PBEsol on HSE06 geometries run on monoclinic HfO2 (P21/c), Sr on Hf's site next to Ta on Hf's site, charge 0, spin 1/2, about C1 symmetry, nucleus: Hf with 7 O at 2.03 to 2.23 Å, 3.09 Å from the atom with the most spin (remark: the isotropic part lacks core polarization) finished: isotropic hyperfine coupling constant of ¹⁷⁷Hf = -7.02 MHz, ¹⁷⁷Hf anisotropic hyperfine parameter b (A∥ = a + 2b) = -0.28 MHz